Calculated properties

According to r²SCAN+rVV10, monoclinic Ba7B4S13 (C2/c) has a ΔE(VB1–VB2) of 0.00 eV.
According to r2SCAN, rhombohedral K5AlGe8 (R-3m) has a ΔE(VB1–VB2) of 0.15 eV.
At the r²SCAN+rVV10 level, FrLa2CuS4 (Cmcm) shows a ΔE(VB1–VB2) of 0.00 eV.
At the r²SCAN+rVV10 level, NH4CH2O2N (Ibam) shows a ΔE(VB1–VB2) of 0.00 eV.
At the r²SCAN+rVV10 level, monoclinic BiIn3S6 (P2_1/m) shows a ΔE(VB1–VB2) of 0.16 eV.
At the r²SCAN+rVV10 level, hexagonal ordered Ba0.5Sr0.5Sb (P-62m) shows a ΔE(VB1–VB2) of 0.00 eV.
At the r²SCAN+rVV10 level, rhombohedral CsAtCl6 (R-3m) shows a ΔE(VB1–VB2) of 0.21 eV.
At the r2SCAN level, trigonal KGaW2O8 (P-3m1) shows a ΔE(VB1–VB2) of 0.00 eV.